Computed values

With binary-encounter-Bethe (BEB) theory on Hartree-Fock orbitals with an ωB97M-V threshold, we obtain for gaseous HfF(NH2) (name: amidofluorohafnium) (remark: not checked against measurements; Hartree-Fock's electronic state may differ from DFT's; the spin-orbit correction may lower a closed shell slightly too much) a 50 eV total electron ionisation (EI) cross-section of 7.96 Å², a 70 eV total electron ionisation (EI) cross-section of 8.25 Å², a 100 eV total electron ionisation (EI) cross-section of 8.00 Å², a 200 eV total electron ionisation (EI) cross-section of 6.45 Å², a 500 eV total electron ionisation (EI) cross-section of 3.88 Å² and a 1000 eV total electron ionisation (EI) cross-section of 2.38 Å².

Calculations on gaseous Hf(OMe) (name: methoxohafnium) with binary-encounter-Bethe (BEB) theory on Hartree-Fock orbitals with an ωB97M-V threshold (remark: not checked against measurements; its ionization threshold is unsure; Hartree-Fock's electronic state may differ from DFT's) yield a 50 eV total electron ionisation (EI) cross-section of 10.4 Å², a 70 eV total electron ionisation (EI) cross-section of 10.4 Å², a 100 eV total electron ionisation (EI) cross-section of 9.77 Å², a 200 eV total electron ionisation (EI) cross-section of 7.53 Å², a 500 eV total electron ionisation (EI) cross-section of 4.37 Å² and a 1000 eV total electron ionisation (EI) cross-section of 2.64 Å².

Calculations on gaseous WCp(CO)(NO) (name: carbonyl(cyclopentadienyl)(nitrosyl)tungsten) with binary-encounter-Bethe (BEB) theory on Hartree-Fock orbitals with an ωB97M-V threshold (remark: not checked against measurements; its ionization threshold is unsure; Hartree-Fock's electronic state may differ from DFT's; a ground state's spin is unsure) yield a 50 eV total electron ionisation (EI) cross-section of 19.9 Å², a 70 eV total electron ionisation (EI) cross-section of 21.2 Å², a 100 eV total electron ionisation (EI) cross-section of 21.0 Å², a 200 eV total electron ionisation (EI) cross-section of 17.0 Å², a 500 eV total electron ionisation (EI) cross-section of 10.2 Å² and a 1000 eV total electron ionisation (EI) cross-section of 6.24 Å².

Calculations on gaseous Ir(MeCp)(CO)2 (name: dicarbonyl(methylcyclopentadienyl)iridium) with binary-encounter-Bethe (BEB) theory on Hartree-Fock orbitals with an ωB97M-V threshold (remark: not checked against measurements; Hartree-Fock's electronic state may differ from DFT's) yield a 50 eV total electron ionisation (EI) cross-section of 21.2 Å², a 70 eV total electron ionisation (EI) cross-section of 23.0 Å², a 100 eV total electron ionisation (EI) cross-section of 22.8 Å², a 200 eV total electron ionisation (EI) cross-section of 18.7 Å², a 500 eV total electron ionisation (EI) cross-section of 11.3 Å² and a 1000 eV total electron ionisation (EI) cross-section of 6.90 Å².